Computed values

Formula & Case & Method & Remark & Result \\
\hline
H-phase MoTe$_2$ monolayer supported on a polar CuBiP$_2$S$_6$ monolayer & √3×√3 on 1×1 cells, rotated by 30°, the polar layer strained to fit, as the polar layer's dipole switches from away from H-MoTe2 to toward it & rev-vdW-DF2 & not checked against measurements & change in the vacuum electrostatic potential offset V$_{top}$ − V$_{bottom}$ 0.575 V; change in the valence band offset (H-MoTe2's edge minus the polar layer's) -0.279 eV; change in the conduction band offset (H-MoTe2's edge minus the polar layer's) -0.271 eV; change in the mean electrostatic potential at H-MoTe2's atoms relative to the polar layer's 0.317 V \\
heterostructure of monolayer HfSe$_2$ on polar monolayer CuBiP$_2$Se$_6$ & √3×√3 on 1×1, 30° rotation, polar layer bearing the strain, dipole-toward-HfSe$_2$ state minus dipole-away-from-HfSe$_2$ state & rev-vdW-DF2 & not checked against measurements & change in the vacuum electrostatic potential offset V$_{top}$ − V$_{bottom}$ 0.623 V; Δ[E$_{CBM}$(HfSe$_2$) − E$_{CBM}$(polar layer)] -0.346 eV; change in the interlayer electrostatic potential offset (mean over HfSe$_2$ atoms minus mean over polar-layer atoms) 0.311 V \\